Crystal; Space group; Theory; Remark; Result
cubic Ti3AlC; Pm-3m, No. 221; DFT-r2SCAN; has imaginary modes; "largest imaginary phonon frequency -35 cm-1; high-frequency edge of the phonon DOS 692 cm-1"
Sr4CoRe2O12; R-3m; r2SCAN+U; has imaginary modes; "largest imaginary phonon frequency -106 cm-1; high-frequency edge of the phonon DOS 863 cm-1"
orthorhombic SrYAuSe3; Cmcm, No. 63; r2SCAN+rVV10; has imaginary modes; "largest imaginary phonon frequency -20 cm-1; high-frequency edge of the phonon DOS 217 cm-1; highest zone-centre LO frequency 217 cm-1"
rhombohedral SrCa2V2O8; R-3m, No. 166; DFT-r2SCAN; has imaginary modes; "largest imaginary phonon frequency -143 cm-1; high-frequency edge of the phonon DOS 966 cm-1; highest zone-centre LO frequency 966 cm-1"
tetragonal Ca2ZrF8; I-42m, No. 121; DFT-r2SCAN; has imaginary modes; "largest imaginary phonon frequency -38 cm-1; high-frequency edge of the phonon DOS 627 cm-1; highest zone-centre LO frequency 627 cm-1"
K2NiF4-type Ba2ZrS4; -; r2SCAN+rVV10; has imaginary modes; "largest imaginary phonon frequency -28 cm-1; high-frequency edge of the phonon DOS 467 cm-1; highest zone-centre LO frequency 439 cm-1"
trigonal TlYCdCl6; P-31c, No. 163; r2SCAN+rVV10; has imaginary modes; "largest imaginary phonon frequency -9 cm-1; high-frequency edge of the phonon DOS 292 cm-1"
monoclinic ZnFeSnF6; C2, No. 5; r2SCAN+U; has imaginary modes; "largest imaginary phonon frequency -24 cm-1; high-frequency edge of the phonon DOS 489 cm-1; highest zone-centre LO frequency 489 cm-1"
trigonal Sn3P2Se6; P-3, No. 147; r2SCAN+rVV10; has imaginary modes; largest imaginary phonon frequency -20 cm-1
KNaSO4; P3m1; DFT-r2SCAN; has imaginary modes; "largest imaginary phonon frequency -111 cm-1; high-frequency edge of the phonon DOS 1251 cm-1; highest zone-centre LO frequency 1251 cm-1"
c-HfO2; -; DFT-r2SCAN; has imaginary modes; "largest imaginary phonon frequency -230 cm-1; high-frequency edge of the phonon DOS 709 cm-1; highest zone-centre LO frequency 634 cm-1"
tetragonal ordered Hf0.5Ti0.5O2; I-4m2, No. 119; DFT-r2SCAN; has imaginary modes; "largest imaginary phonon frequency -131 cm-1; high-frequency edge of the phonon DOS 858 cm-1; highest zone-centre LO frequency 813 cm-1"
AgSnSeF; P4/nmm; DFT-r2SCAN; has imaginary modes; "largest imaginary phonon frequency -97 cm-1; high-frequency edge of the phonon DOS 339 cm-1; highest zone-centre LO frequency 339 cm-1"
monoclinic BaScF5; C2/c, No. 15; DFT-r2SCAN; has imaginary modes; "largest imaginary phonon frequency -134 cm-1; high-frequency edge of the phonon DOS 591 cm-1; highest zone-centre LO frequency 591 cm-1"
tetragonal Mg(ClO2)2·6H2O; P4_2/nmc, No. 137; r2SCAN+rVV10; has imaginary modes; "largest imaginary phonon frequency -67 cm-1; high-frequency edge of the phonon DOS 3626 cm-1; highest zone-centre LO frequency 3616 cm-1"
cubic Laves phase LaRu2; -; DFT-r2SCAN; has imaginary modes; "largest imaginary phonon frequency -44 cm-1; high-frequency edge of the phonon DOS 226 cm-1"
monoclinic Cs2SrP2O7; C2/c, No. 15; DFT-r2SCAN; has imaginary modes; "largest imaginary phonon frequency -21 cm-1; high-frequency edge of the phonon DOS 1185 cm-1; highest zone-centre LO frequency 1185 cm-1"
orthorhombic Cu3RhF8; C222, No. 21; DFT-r2SCAN; has imaginary modes; largest imaginary phonon frequency -109 cm-1
cubic UNi2Sn; Fm-3m, No. 225; DFT-r2SCAN; has imaginary modes; "largest imaginary phonon frequency -28 cm-1; high-frequency edge of the phonon DOS 166 cm-1"
YBi2TaO8; Cmmm; DFT-r2SCAN; has imaginary modes; largest imaginary phonon frequency -476 cm-1
Sr2PtO3; Immm; DFT-r2SCAN; has imaginary modes; "largest imaginary phonon frequency -172 cm-1; high-frequency edge of the phonon DOS 852 cm-1; highest zone-centre LO frequency 762 cm-1"
tetragonal ordered Ba0.5Sr0.5ZrO3; P4/mmm, No. 123; DFT-r2SCAN; has imaginary modes; "largest imaginary phonon frequency -134 cm-1; high-frequency edge of the phonon DOS 832 cm-1; highest zone-centre LO frequency 787 cm-1"
Pr3TaO7; Cmcm; DFT-r2SCAN; has imaginary modes; "largest imaginary phonon frequency -73 cm-1; high-frequency edge of the phonon DOS 857 cm-1"
cubic BaSrZrSnO6; F-43m, No. 216; DFT-r2SCAN; has imaginary modes; "largest imaginary phonon frequency -112 cm-1; high-frequency edge of the phonon DOS 807 cm-1"